Computed values

formula, space group, system, method, remark, E_surf [J m-2], expt.
K2NiF4-type dicalcium silicate, -, "(001) slab, 17.4 Å film", HSE06, -, 0.8, -
orthorhombic Sn4Co, Ccce, "(010) slab, 23.0 Å film", vdW-DF3-opt1, doubtful: it includes the strain energy of another functional's geometry, 0.6, -
Cu2InSn, Pmmn, "(100) surface, 8.2 Å film", r2SCAN, -, 1.0, -
rhombohedral Al2W3Ti3, R32, "(10-10) slab, 10.2 Å film", BEEF-vdW, doubtful: it includes the strain energy of another functional's geometry, 2.3, -
InGaP2, P3m1, "(11-20) surface, 6.0 Å film", vdW-DF-cx, doubtful: it includes the strain energy of another functional's geometry, 0.8, -
orthorhombic WTiSi, Pnma, "(100) slab, 10.0 Å film", HSE06, doubtful: it includes the strain energy of another functional's geometry, 3.4, -
tetragonal Cu3Ag4, I4mm, "(100) slab, 4.2 Å film", LDA, doubtful: it includes the strain energy of another functional's geometry, 1.8, -
L12 InAg3, -, "(311) slab, 6.2 Å film", PET-OMat-S (machine-learned potential), -, 0.7, -
tetragonal FeVTi2, P4/mmm, "(110) slab, 6.2 Å film", SevenNet-l3i5 (machine-learned potential), -, 1.8, -
Ge3Se2Te, P21/m, "(010) surface, 4.0 Å film", PBEsol, -, 0.2, -
Rb3OI, P63/mmc, "(11-20) surface, 15.4 Å film", MS-PBEl, doubtful: it includes the strain energy of another functional's geometry, 0.1, -
hexagonal FeTaGe, P63mc, "(11-20) slab, 4.1 Å film", r2SCAN, -, 1.7, -
tetragonal SnCuAg2Te4, I-42m, "(100) slab, 6.1 Å film", HSE06, doubtful: it includes the strain energy of another functional's geometry, 0.5, -
orthorhombic ScYSb2, Pmmn, "(001) slab, 8.4 Å film", PET-MAD-S 1.6 (machine-learned potential), -, 1.1, -
orthorhombic niobium (Nb), Cccm, "(001) slab, 7.2 Å film", EAM (force field), -, 1.8, "Nb (Im-3m): mean surface energy 2.21 J/m² (at melting point, in vacuum, zero creep)"
cubic AlZnY2, Fm-3m, "(110) slab, 12.6 Å film", r2SCAN, -, 1.2, -